DFT results

When the etch step *Zr + *OH + HBr(g) → *Zr-Br + H2O(g) (HBr turning OH into H2O; once the site has reacted with 1 HBr) on pristine monoclinic ZrO₂(001) (A_cell = 1.07 nm²) is calculated with r2SCAN+rVV10 (remark: not checked against measurements; other bonds change too; the surface is metastable, as it has a lower form), the energy of reaction for infinitely separated reactants and products is -0.12 eV, the reaction energy ΔEr (free reactants to adsorbed products, desorption excluded) is -1.48 eV and the E_des of the gaseous product is 1.36 eV. We ran harmonic transition-state theory on RPBE//rev-vdW-DF2 on the reaction Ti(CH3CH(CH2)CH3)CpCl2* → TiCpCl2* + CH3CH(CH2)CH3* on Al-terminated γ-TiAl(110) (remark: a lower path, on which other bonds change too, may exist) and found that its log10 of the forward rate constant in s⁻¹ at 200 °C is 7.6, its log10 of the forward rate constant in s⁻¹ at 300 °C is 8.7 and its log10 of the forward rate constant in s⁻¹ at 400 °C is 9.4. When AlH(N(CH₃)₂)2 on the Al/Ru-terminated RuAl(110) surface is calculated with r2SCAN+rVV10//rev-vdW-DF2 (remark: the same calculation in rev-vdW-DF2 missed its lab check; the slab's lower magnetic state isn't used), the E_ads (negative if bound) is -3.92 eV and the reaction energy to form it from solid aluminum and gaseous CH₄, NH₃ and H₂ is 0.30 eV. We ran RPBE//r2SCAN+rVV10 on the reaction Sc(CH3COO)2* + F* → Sc vacancy + ScF(CH3COO)2(g) at a top Sc atom (originally bonded to 5 F) on fivefold site of ScF₃(100) (1.62 nm² slab cell) (remark: not checked against measurements; a state may be metastable; includes a rearrangement of the surface; the vacancy's form may be peculiar to r2SCAN+rVV10) and found that its energy to desorb the etch product is 3.98 eV. When a C atom (in C12H9Co2O6; bonded to O and Co, and to 3 Ru of the surface; one of 2 alike) of reacted dicobalt hexacarbonyl tert-butylacetylene (split into C12H9Co2O6 (on O and Ru) and H (on Ru)) on Ru(0001) slab with an ordered (2×2) overlayer of O adatoms in threefold hcp positions (¼ monolayer) (adsorbed at a surface density of 0.57 × 10¹⁴ per cm²) is calculated with r2SCAN on r2SCAN+rVV10 geometries (remark: other products may be lower), the Bader effective charge of carbon in the ground state is 0.52 e, the Bader charge on core-ionised C, counting the hole's positive charge is -0.20 e, the screening electrons gained by the adsorbate with the core hole (Bader count, which overstates charge transfer) is 1.10 and the spread of initial-state C 1s binding-energy shifts over like sites (maximum minus minimum) is 0.10 eV. We ran RPBE ΔSCF on r2SCAN+rVV10 geometries on a surface W atom (bonded to 10 W, and to O of the adsorbate; 0.1 Å above the adsorbate-free surface's top heavy atom; one of 2 alike) beside intact adsorbed W(CO)6 on bare (110)-oriented tungsten surface (adsorbed at a surface density of 0.88 × 10¹⁴ per cm²) (remark: its lab check passed, but had no case like this; partly dissociated, with a bond stretched by over 18%; at best metastable, as a reacted form is lower) and found that its BE(W 4f7/2) relative to the Fermi edge with single-line experimental calibration is 31.37 eV and its ΔBE(W 4f7/2) vs. the substrate peak is -0.02 eV. We ran harmonic transition-state theory on RPBE//rev-vdW-DF2 on the reaction MoOF4* → MoF4* + O* on Mo(110) precovered with 10.7 CO per nm² (1.12 nm² cell) (remark: a ligand has nearly left the adsorbed molecule; the barrier may be far too high, as the path may not begin at the reactant's lowest pose; the saddle has no imaginary mode on a rigid slab; may be too fast, as any rise to the separated fragments isn't counted; the reactant is unbound in this method, so this means little) and found that its log10 of the forward rate constant in s⁻¹ at 200 °C is 4.1, its log10 of the forward rate constant in s⁻¹ at 300 °C is 5.6 and its log10 of the forward rate constant in s⁻¹ at 400 °C is 6.6. When the band of the rock of CH3 bonded to C (mixed with the C-C stretch of CH3 bonded to C; the highest in wavenumber of 3 such; one mode per cell) at the reacting site before the step O-H* + O-SiH2(NHtBu)* → (O)2SiH2* + tBuNH2 (earlier: SiH2(NHtBu)2 binds at O-H and loses NHtBu as tBuNH2) on amorphous InGaZnO4 with 6.9 OH per nm² (1.2 nm² cell) is calculated with DFT-PBEsol (remark: not checked against measurements; one small patch, and a learned potential made the glass; rough, from few k-points), the IIR per cell (in-plane, x + y) is 25 km/mol. When a substitutional I atom (I_Si) in c-Si (q = +2, 1 unpaired spin, without phonon-carrier scattering) is calculated with r2SCAN + T-matrix and Boltzmann transport (remark: this method missed its lab check on dopants that give free carriers; leaves out scattering by the defect's spin or reorientation; rough, as it's largely extrapolated to long waves), the κL at 300 K with 1 × 10²¹ defects/cm³ is 17.0 W/(m K). When a single W adatom on one layer of pseudomorphic Ir on Cu(111) is calculated with transition-state theory on r2SCAN+rVV10 (remark: not checked against measurements; the search for paths was incomplete; the adatom is metastable, as it's lower once it enters or rearranges the surface; a saddle lies slightly off the traced path; the adatom is partly embedded, or the surface buckles under it; the added element's arrangement is assumed; the prefactor is assumed, and may be tenfold off), the exchange rate per path with a surface atom at 25 °C is 110 s⁻¹, the exchange rate per path with a surface atom at 100 °C is 20000 s⁻¹, the exchange rate per path with a surface atom at 250 °C is 8.1e+06 s⁻¹ and the exchange rate per path with a surface atom at 400 °C is 2.4e+08 s⁻¹. We ran RPBE on r2SCAN geometries on one impact of a neutral 50 eV Ar atom on α-quartz SiO₂(0001) with 9.7 geminal silanols per nm² after substituting F for 9.7 OH per nm² (incidence normal to the surface, impact site 0.1 Å from the uppermost Si atom, passing 0.91 Å from F sitting 1.3 Å above the top and 0.10 Å from Si sitting at the top, target at 0 K) (remark: not checked against measurements; one trajectory, not a mean) and found that its permanent energy change of the relaxed substrate and any sputtered or scattered species at rest, referenced to the unbombarded substrate and free projectile is 7.90 eV. We ran DFT-r2SCAN on an O atom (bonded to 2 Ga and 1 Zn; 3.48 Å from the defect) at an O vacancy holding one H (charge +1; as H on metal; the missing O was bonded to 2 Ga and 1 Zn; nearest metals Ga at 1.8 Å, Ga at 2.7 Å, Zn at 3.0 Å, Zn at 3.5 Å and Ga at 3.6 Å) in amorphous oxide of Ga and Zn in the atomic ratio 1:1 (remark: not checked against measurements; a learned potential made the glass; without the cell's charged background, about 0.2 eV higher per unit of positive charge; with the core hole its sign may differ) and found that its initial-state contribution to the O 1s binding energy shift from the average over O atoms in the defect-free film is -0.32 eV and its initial-state contribution to the O 1s binding energy shift, referenced to the same atom with no defect present is -0.03 eV. We ran DFT-HSE06 on Sr on Hf's site next to Zr on Hf's site in monoclinic HfO2 (P21/c) (charge -1, spin 1/2, about C1 symmetry, nucleus: Hf with 7 O at 1.97 to 2.28 Å, 2.1 Å from the atom with the most spin) (remark: the isotropic part lacks core polarization) and found that its ¹⁷⁷Hf principal hyperfine coupling constant (smallest in magnitude) is -20.7 MHz, its intermediate-magnitude principal value of the ¹⁷⁷Hf hyperfine tensor is -22.5 MHz and its hafnium-177 hyperfine interaction tensor eigenvalue farthest from zero is -24.9 MHz. When the conversion of cyclo[C(CH)CHCHCHCH]* to cyclo[C(C)CHCHCHCH]* plus H* on the (210)-oriented, Si-terminated HfSi slab (axes b < c < a) is calculated with r2SCAN+rVV10//rev-vdW-DF2 (remark: not checked against measurements), the ΔE_rxn (species adsorbed separately) is 0.26 eV. We ran r2SCAN-D4//ωB97X-D3(BJ) on gas-phase abstraction from CoH(PF₃)₄ by CH₃ to form Co(PF₃)₄ and CH₄ (remark: the same calculation in ωB97M-V missed its lab check on transition metals' reaction enthalpies) and found that its ΔrH(298 K) is -122.1 kJ mol⁻¹. We ran LAK on r2SCAN geometries on an O atom (bonded to 1 In and 2 Ga; 2.89 Å from the defect) at an O vacancy holding one H (charge -1; as H on metal; the missing O was bonded to 2 In, 1 Ga and 1 Zn; nearest metals Ga at 1.8 Å, In at 2.1 Å, In at 2.2 Å, Zn at 2.2 Å and In at 3.5 Å) in amorphous indium gallium zinc oxide with an atomic ratio of In:Ga:Zn = 5:1:3 (remark: such values missed their lab check; a learned potential made the glass; it may ionize in a larger cell; metals trap two of the electrons, and in HSE06 such forms are almost never as stable as charge +1) and found that its C_Q (e²qQ/h) of ¹⁷O is 5.20 MHz. When the complex formed by B incorporated on the Al sublattice and Zr incorporated on the Al sublattice (B_Al–Zr_Al) in 2H-AlN (charge state -1, S = 1, approximately Cs symmetry) is calculated with PBEsol on HSE06 geometries (remark: sensitive to the k-mesh), the total spin population on the Al atoms is 0.57 electrons, the total spin population on the B atoms is 0.02 electrons, the total spin population on the N atoms is 0.52 electrons and the total spin population on the Zr atoms is 0.88 electrons. When the reaction Mn* + 2 Cl* + 2 PF3(g) → Mn vacancy + MnCl2(PF3)2(g) at a top Mn atom (originally bonded to 5 Cl) on MnCl₂(101̄4) slab (1.58 nm² slab cell) is calculated with HSE06-D3(BJ)//r2SCAN+rVV10 (remark: not checked against measurements), the energy change of the overall reaction per etched atom is 2.37 eV. When an O atom (neighbours Ga at 1.87 Å (which has 4 O), In at 2.06 Å (4 O), In at 2.09 Å (5 O)) in amorphous indium gallium zinc oxide with an atomic ratio of In:Ga:Zn = 2:1:2 (quenched structure 7, no defects, broadening of 1 eV, energy axis shifted so the ZnO peak matches experiment) is calculated with r2SCAN with a full core hole (remark: such values missed their lab check; a learned potential made the glass), the X-ray absorption onset E_onset at the O K edge (0.25 Mb criterion) is 531.77 eV, the O K-edge XAS centroid (528–548 eV) is 538.47 eV, the energy position of peak 1 of 3 in the O K-edge X-ray absorption near-edge structure is 533.2 eV, the O K-edge XAS peak position (peak 2 of 3) is 534.7 eV and the O K-edge XAS peak energy E_peak (3rd of 3) is 539.1 eV. When Er incorporated on the Mo sublattice (Er_Mo) in 2H-MoSe₂ is calculated with DFT-HSE06 (remark: a charge may not be stable; not checked against measurements; 4f levels left out), the triple acceptor level (-2/-3) above Ev is 1.36 eV and the triple acceptor level (-2/-3) below Ec is 0.05 eV. We ran r2SCAN+rVV10 on the band of the twist of NH2 bonded to Hf and Si (mixed with the rock of NH2 bonded to Hf and Si; the lower in wavenumber of 2 such; one mode per cell) at the reacting site before the step N-HfCl(NH2)2* + NH3 → N-Hf(NH2)3* + HCl (earlier: HfCl4 binds at N-H and loses Cl as HCl, then NH3 replaces the grafted group's Cl with NH2, releasing HCl (twice)) on β-Si3N4(0001) with 6.0 NH2 and 6.0 NH per nm² (1.5 nm² cell) and found that its participation of the named motion in the band is 69 %. We ran HSE06//r2SCAN+rVV10 on the reaction HF(g) → HF(surface, split or whole) on GaN(101̄0) terminated with one F per top Ga and one H per top N, after adsorption of 2.0 HF per nm² (0.99 nm² slab cell) (remark: not checked against measurements) and found that its mean energy change of the reaction on going from zero to this coverage is -0.42 eV and its mean energy of reaction for raising the coverage from 1.0 per nm² to this value is -0.42 eV. When an F atom (bonded to 2 La of the surface) of reacted F2 (split into 2 × F (on La)) on La₂O₃(0001) (hexagonal phase, clean surface) (adsorbed at a surface density of 0.83 × 10¹⁴ per cm²) is calculated with PBEsol ΔSCF on r2SCAN+rVV10 geometries (remark: its lab check passed, but had no case like this; other products may be lower; a little less sure, as it converged slowly), the F 1s binding energy (referenced to the vacuum level of the adsorbate-free surface, calibrated to one measured line) is 688.30 eV. We ran HSE06 on r2SCAN+rVV10 geometries on an antipolar o-Hf₀.₅Zr₀.₅O₂ (100) film (Pbca, freestanding, 6 cation layers thick) (indices based on a 10.0 × 5.2 × 5.1 Å unit cell, alternating Hf/Zr layers, 2 extra O (peroxo) per 27 Å² on each side) (remark: not checked against measurements) and found that its specific surface energy (mean of both faces, relative to the crystal and free O2 at 0 K) is 2.2 J/m^2, its total energy referenced to the bulk monoclinic (P21/c) crystal and isolated O₂ molecules at T = 0 K is 653.0 meV per cation, its total energy of the corresponding bulk phase relative to the bulk m-phase (P21/c) is 55.4 meV per cation and its absolute vacuum-level difference between the two surfaces is 0.01 eV. When an Al interstitial defect (Alᵢ) in zinc blende BN (defect charge of +1) is calculated with DFT-HSE06 (remark: from a small supercell, whose images affect the defect strongly), the d(Al–N) for the 3 closest N atoms is 1.75 Å, the Al–N bond-stretching stiffness for each of the 3 N atoms closest to Al is 22.5 eV/Å², the distance between Al and its 4th closest N neighbour is 1.77 Å and the bond-stretching force constant k between Al and its 4th closest N atom is 19.8 eV/Å². When an N atom (bonded to 2 C, and to Ti of the surface) of intact adsorbed imidazole on TiO₂(001) (anatase, hydroxylated, terminal OH at 4.7 nm⁻²) (adsorbed at a surface density of 0.78 × 10¹⁴ per cm²) is calculated with HSE06 ΔSCF on r2SCAN+rVV10 geometries (remark: the real surface's full reconstruction is left out), the N 1s binding energy (referenced to the vacuum level of the adsorbate-free surface, calibrated to one measured line) is 405.11 eV. We ran DFT-HSE06 on Cl on O's site next to Cl on O's site in Cu2O (Pn-3m) (in its lowest form at each charge) (remark: the supercell may bias an open shell's anisotropy; it may have changed its form; not checked against measurements) and found that its change in defect formation energy at +1.5% volumetric strain under hydrostatic deformation, charge state +1, Fermi level at the VBM is -183 meV and its formation energy relative to the unstrained crystal at +2% biaxial strain in the (001) plane, most stable orientation, defect charge +1, Fermi energy at the valence band edge is 22 meV. When the aqueous conversion of [Bi(C6H4O2)(OH)(H2O)2] (roughly square pyramidal, singlet, ligand bound by 2 phenolic O) to [Bi(C6H4O2)(OH)(H2O)] (seesaw, singlet, ligand bound by 2 phenolic O) (balanced by liquid water; ligand, in any protonation state: catecholate) is calculated with PBE0-D3(BJ)/SMD//B3LYP-D4 with no outer waters (remark: not checked against measurements), the standard ΔG at 25 °C is -7.0 kJ mol⁻¹. When Ca on Mo's site in 2H-MoTe2 (P63/mmc) (with the pure elements as reservoirs) is calculated with DFT-HSE06 (remark: a hybrid suits this metal reservoir poorly; not checked against measurements), the formation energy ΔEf with the Fermi level at the center of the bandgap is 0.80 eV, the thermodynamically stable charge state at EF = E_VBM + Eg/2 is -1 e, the charge-state 0 formation energy (EF at the VB maximum) is 1.30 eV, the charge-state -1 formation energy (EF at the VB maximum) is 1.40 eV and the charge-state -2 formation energy (EF at the VB maximum) is 2.22 eV. We ran r2SCAN+rVV10//rev-vdW-DF2 on the surface dissociation step CO₂* + * → CO* + O* on Hf/N-terminated HfN(100) (remark: not checked against measurements) and found that its ΔE_rxn (species adsorbed separately) is 0.17 eV. When an H that isn't a hydroxyl's at an O vacancy holding one H (charge 0; with one electron trapped on metals) in amorphous oxide of In and Zn in the atomic ratio 1:2 is calculated with LAK on r2SCAN geometries (remark: not checked against measurements; a learned potential made the glass; such forms are almost never the stable ones; most sites may ionize in a larger cell), the average isotropic ¹H HFCC for 9 sites is 29 MHz, the minimum isotropic ¹H hyperfine coupling constant over 9 sites is 9.0 MHz, the maximum isotropic ¹H hyperfine coupling constant over 9 sites is 112 MHz and the 1σ dispersion in the isotropic part of the ¹H hyperfine tensor over 9 sites is 33 MHz. We ran DFT (LDA) on Pca2₁ HfO₂ with 6.25% Sr on cation sites, compensated by vacancies on 3.12% of O sites (film orientation (001), biaxial strain -2%, one Hf₃₀Sr₂O₆₂ SQS, switching path: uniform, via Pbcm, oxygen through the cation planes) (remark: not checked against measurements) and found that its energy difference between the reversed and initial states at fixed dopant positions is -0.1 meV per formula unit and its Ps = ΔP/2 along the c axis is 62.5 μC/cm².